Calculated properties

According to PET-OMat-S (machine-learned potential), Bi10SrBa in C2/m, monoclinic (applied [010]–[100] shear of +6.75%) (remark: doubtful: it relaxed to a cell whose proportions differ from the given one's by over 8%) has an energy relative to the unstrained structure of 6.102 meV atom⁻¹ and a shear stress component of 0.937 GPa.

At the DFT-r2SCAN level, GaGeIO6 in P312, trigonal shows an average ε∞ of 5.034 and a directionally averaged long-wavelength refractive index of 2.244.

According to DFT-PBEsol, SnHgNa2Cl6 in R3, rhombohedral has an elastic stiffness constant C13 of 22.82 GPa, an elastic stiffness constant C33 of 36.14 GPa, an elastic stiffness constant C44 of 8.78 GPa, a νH of 0.376, a polycrystalline longitudinal sound velocity of 3.211 km s⁻¹ and a polycrystalline shear wave velocity of 1.432 km s⁻¹.

At the MS-PBEl level, InAsO4 in Cmcm shows a conduction-band effective mass of 0.29 m₀.

According to DFT-r2SCAN, AlInCuLiS4 in I-4, tetragonal has a V/N of 20.3 Å3/atom.

At the rVV10 level, HfZrSe2Te2 in Cm (-1.5% biaxial strain in the (100) plane) shows a V/N of 28.1 Å3/atom.

According to MACE-MPA-0 (machine-learned potential), W in P6/mmm, hexagonal has a lowest Γ-point phonon frequency excluding acoustic modes (imaginary reported as negative) of -157.9 1/cm.

At the LC-ωPBE level, Li3Na3TePo2 in Imm2, orthorhombic shows a calculated Eg of 6.70 eV.

At the DFT-PBEsol level, GaInNa2Se4 in I-4, tetragonal shows a V/N of 28.0 Å3/atom.

At the HSE12s level, InGaNBi in P3m1 shows a K0 of 37 GPa.

At the DFT (LDA) level, CuAgS2C2O6F6 in R3 shows a ΔHf of -1.38 eV atom⁻¹.

At the DFT-PBEsol level, GaZnPdBa in R3m, rhombohedral shows a ρ(300 K) of 37.3 uOhm cm.

According to MACE-MPA-0 (machine-learned potential), BiTaO5 in P4/n, tetragonal has a ΔHf of -1.79 eV atom⁻¹.

At the SCAN level, Sn2NbSr2BaO9 in P3m1, trigonal (remark: doubtful: a missing or small moment may come from starting with too little spin, or none) shows a D(E) averaged from about 0.4 eV below to about 0.4 eV above EF of 0.368 states/eV per atom.

According to DFT-PBEsol, PdTaGeSi in Pmn2_1, orthorhombic (remark: without LO-TO splitting) has an ω_max(Γ) of 392 1/cm.

According to PET-OMat-S (machine-learned potential), Cr3Si in Pm-3n, cubic (-2.4% (001) biaxial strain) has an energy relative to the unstrained structure of 22.41 meV atom⁻¹ and an average in-plane stress (tensile positive) of -13.71 GPa.

According to DFT-r2SCAN, Al3Pd2La in P6/mmm, hexagonal has a D(E) averaged from about 0.2 eV below to about 0.2 eV above EF of 0.442 states/eV per atom, a G_Hill of 58.17 GPa, a Young's modulus E in the Hill approximation of 149.0 GPa, an elastic stiffness constant C11 of 180.8 GPa, an elastic stiffness constant C12 of 66.57 GPa and an elastic stiffness constant C13 of 80.19 GPa.

According to BEEF-vdW, SbInTe2 in R-3m, rhombohedral has a ΔHf of -0.19 eV atom⁻¹.

At the DFT-PBEsol level, KLiSO4 in I-4, tetragonal (remark: doubtful: two programs disagree under PBEsol) shows a lowest Γ-point phonon frequency excluding acoustic modes (imaginary reported as negative) of 14.20 1/cm.

According to DFT-r2SCAN, Cu3AgPt in R3m, rhombohedral (in the unit cell of NiAgCu3) has a D(E) averaged from about 0.2 eV below to about 0.2 eV above EF of 0.297 states/eV per atom.

According to DFT-r2SCAN, Pt8Co in I4/mmm, tetragonal (+0.75% (001) biaxial strain) has a magnetization M of 0.46 μ_B/atom.

At the DFT-HSE06 level, Pd5TiSb in P4/mmm, tetragonal shows a ΔHf of -0.68 eV atom⁻¹.

At the DFT-r2SCAN level, RuMoNb2 in Fm-3m, cubic shows a V/N of 16.2 Å3/atom.

According to vdW-DF3-opt2, Nb3HfS8 in C2/m, monoclinic has a ΔHf of -1.31 eV atom⁻¹.